transition-state theory on r²SCAN+rVV10 (no better than guessing on published processes) predicts that the initial uptake of (cyclopentadienyl)trimethoxohafnium with no inhibitor on RuO2/Ru(0001) with a disordered oxide layer carrying 3.8 OH per nm² (model native Ru oxide) vs a-SiO2 (4.1 OH nm⁻²) (precursor at 10 Pa) (remark: this method missed its lab check on sticking probabilities; first steps on ideal surfaces, not a film's selectivity; one patch of a glass that a learned potential made; the slab has a lower form; this approach missed its lab check on selectivity; uptake on oxidised Ru may be too high) has a log10 of the uptake rate on oxidised Ru over that on SiO2 (150 °C) of 0.0, a log10 of the uptake rate on oxidised Ru over that on SiO2 (250 °C) of 0.0 and a log10 of the uptake rate on oxidised Ru over that on SiO2 (350 °C) of 0.6.